* CuNi₂Mg₃ in Cmmm: PET-OMat-S (machine-learned potential) shear modulus (Hill average) 26.52 GPa, Young's modulus (Hill average) 71.97 GPa, Poisson's ratio (Hill average) 0.357, longitudinal speed of sound in a polycrystal 4.958 km/s, transverse speed of sound in a polycrystal 2.338 km/s, elastic Debye temperature 321.4 K
* Ca2HgO3 in R-3m: MACE-MPA-0 (machine-learned potential) shear modulus (Hill average) 23.30 GPa, Young's modulus (Hill average) 63.77 GPa, elastic constant C11 120.8 GPa, elastic constant C12 43.96 GPa, elastic constant C13 48.37 GPa, elastic constant C33 237.0 GPa